According to PBE+D3(BJ), a sheet of 6R-TaS2 (R3m) (1 layer) has an energy of cleavage of 0.68 J m⁻².
At the PBE+D3(BJ) level, an atomically thin sheet of α-diarsenic tritelluride (1 layer) shows an energy of cleavage of 0.57 J m⁻².